Simulation summary

* gas-phase reaction Ge(iPr-amd)2 → Ge(iPr-amd) + iPr-amd, iPr-amd: N,N'-diisopropylacetamidinato: PBE0-D3(BJ) d_min(Ge-N) to the leaving ligand in the reactant 1.996 angstrom, max. Ge-N bond length, leaving ligand in reactant 2.278 angstrom, summed Wiberg-Mayer bond order to the departing ligand 1.03, QTAIM charge of the leaving ligand in the reactant -0.59 e, ΔE_elec for dissociation into unrelaxed fragments 359 kJ mol⁻¹
* gas-phase reaction GeCl3(Me-amd) → GeCl3 + Me-amd, Me-amd: N,N'-dimethylacetamidinato: PBE0-D3(BJ) d_min(Ge-N) to the leaving ligand in the reactant 1.898 angstrom, max. Ge-N bond length, leaving ligand in reactant 2.088 angstrom, summed Wiberg-Mayer bond order to the departing ligand 1.06, QTAIM charge of the leaving ligand in the reactant -0.40 e, ΔE_elec for dissociation into unrelaxed fragments 390 kJ mol⁻¹